* the reaction CH4* → CH3* + H* on Co/Si-terminated CoSi2(110): rev-vdW-DF2 (remark: this method missed its lab check) reaction barrier measured from the adsorbed reactant 0.96 eV, E_TS relative to the gas-phase reactant 0.82 eV
* elementary step SiH3OC(CF3)(CHC(CF3)(O))* → SiH2OC(CF3)(CHC(CF3)(O))* + H* over the Cu(111) slab: optB88-vdW//rev-vdW-DF2 (remark: the same calculation in rev-vdW-DF2 missed its lab check; it probably has a faster way to split) reaction barrier measured from the adsorbed reactant 0.33 eV, E_TS relative to the gas-phase reactant -0.62 eV
* CNH(a) → CN(a) + H(a) on the Ru(10-11) facet: optB88-vdW//rev-vdW-DF2 (remark: the same calculation in rev-vdW-DF2 missed its lab check) reaction barrier measured from the adsorbed reactant 0.77 eV
* the reaction CNH2* → NH2* + C* on Rh(111): RPBE//rev-vdW-DF2 reaction barrier measured from the adsorbed reactant 1.88 eV
* reaction MoH2Cp2* → MoHCp2* + H* on Mo(111): RPBE//rev-vdW-DF2 (remark: it probably has a faster way to split) reaction barrier measured from the adsorbed reactant 0.13 eV, E_TS relative to the gas-phase reactant -1.28 eV
* the reaction CHCC* → CH* + C2* on Co(0001): r²SCAN+rVV10//rev-vdW-DF2 (remark: the same calculation in rev-vdW-DF2 missed its lab check) reaction barrier measured from the adsorbed reactant 1.14 eV
* elementary step SiHF* + * → SiH* + F* on Mo3Si(110) with Si termination: RPBE//rev-vdW-DF2 reaction barrier measured from the adsorbed reactant 0.71 eV
* formation of adsorbed EtCp and SiCl3 from adsorbed cyclo[C(CH2CH3)(SiCl3)CHCHCHCH] on silicon-terminated IrSi(011) (axis convention b < a < c): r²SCAN+rVV10//rev-vdW-DF2 (remark: the same calculation in rev-vdW-DF2 missed its lab check; only an estimate, as no saddle converged) reaction barrier measured from the adsorbed reactant 2.17 eV, E_TS relative to the gas-phase reactant -0.05 eV
* SiH3OC(CH3)(CHC(CH3)(O))* → acac* + SiH3* on Ni(111), acac: acetylacetonate: RPBE//rev-vdW-DF2 (remark: a lower, chelated state may have been missed; the path may rise further; it probably has a faster way to split; only an estimate, as no saddle converged; the reactant is unbound in this method, so this means little) reaction barrier measured from the adsorbed reactant 0.60 eV
* decomposition of surface-bound CO to atomic C and O on the silicon-terminated (110) facet of Mo5Si3: rev-vdW-DF2 (remark: this method missed its lab check; the surface itself rearranges; a much lower path may exist) reaction barrier measured from the adsorbed reactant 1.95 eV, E_TS relative to the gas-phase reactant 0.32 eV
* the reaction Al(N(CH3)2)(CH3)* → Al(CH3)* + N(CH3)2* on Al-terminated Al3Ti(110): RPBE//rev-vdW-DF2 reaction barrier measured from the adsorbed reactant 0.71 eV
* loss of one H atom from adsorbed CH4 to the Al/Rh-terminated RhAl(110) surface, leaving CH3* and H*: RPBE//rev-vdW-DF2 reaction barrier measured from the adsorbed reactant 1.10 eV, E_TS relative to the gas-phase reactant 1.16 eV